1. m-HfO2 (P21/c), clamped to the polar phase's (011) plane at -3% biaxial strain, in its own lowest orientation: PBEsol (remark: not checked against measurements) relative energy with respect to the ferroelectric Pca2_1 film -106.5 meV per formula unit